First-principles data

Crystal & System & Functional & Hirshfeld stockholder charge on the first product's copper atom [e] & new H-H bond length (product 2) [Å] & Mayer bond order of the new H-H bond in the second product \\
\hline
gas-phase abstraction Cu(acac)2 + H → Cu(CH3C(O)CHC(CH2)O)(acac) + H2 & acac: acetylacetonate & ωB97X-D3(BJ) & 0.65 & 0.76 & 1.00 \\